Formula & Symmetry & Case & Theory & Result \\
\hline
CoTi3O7 & P-1 & - & r²SCAN & bulk modulus B$_0$ 196 GPa \\
Cs$_3$TiS$_3$ & No. 12 & - & r²SCAN & formation enthalpy -1.5 eV per atom \\
V2O5 & Pmmn & - & HSE & net magnetization 0.0 μB per atom \\
Na$_2$La$_2$AlNb$_2$O$_{10}$ & No. 139 & - & r²SCAN & computed band-gap energy 0.0 eV \\
NaCa$_2$Mn$_2$V$_3$O$_{12}$ & No. 142 & - & r2SCAN+U & net magnetization 0.0 μB per atom \\
GeSi$_7$ & No. 166 & - & r²SCAN & cell volume per atom 20 A^3/atom \\
LaAl47Si16 & I4/mmm & - & r²SCAN & net magnetization 0.0 μB per atom \\
Ba4Ti3O10 & Fmm2 & - & HSE & computed band-gap energy 3.9 eV \\
BiRhO$_3$ & No. 148 & - & HSE & net magnetization 0.0 μB per atom \\
BeB12H12 & P42/m & - & r²SCAN & net magnetization 0.0 μB per atom \\
Tl$_2$WO$_4$ & No. 5 & - & r²SCAN & ε$_{elec}$ from r2SCAN 4.05 \\
KTa$_2$W$_2$N$_5$ & No. 187 & - & r²SCAN & cell volume per atom 11 A^3/atom \\
Cs4Zn5W6O25 & R3 & - & derived from HSE06, and from the study of self-trapping (r2SCAN, with the carrier's self-interaction removed), with any spin-orbit correction & computed energy gap, corrected for any spin-orbit coupling, minus the depth of the self-trapped electron state below the CBM 3.16 eV \\
Mg3Ni2 & P21/m & (20-1) surface, no spin & r²SCAN & electron work function 3.4 eV \\
Pd$_5$Pb$_3$ & No. 63 & - & r²SCAN & net magnetization 0.0 μB per atom \\
Zr$_4$Hg$_4$C$_3$ & No. 164 & - & r²SCAN & crystallographic density D$_x$ 10.30 g cm⁻³; cohesive energy 4.95 eV per atom; total density of states (TDOS) at E$_F$ 0.334 per eV per atom \\